Li2CuAgGa4S8 (Amm2) by DFT (LDA) (remark: doubtful: it includes the strain energy of another functional's geometry) => energy of mixing from LiCuGa2S4 and LiAgGa2S4 in the I-42m structure 5.191 meV/atom
monoclinic In2GaAlN4 (Pm) by DFT-PBEsol => volume 13.1 Å³ per atom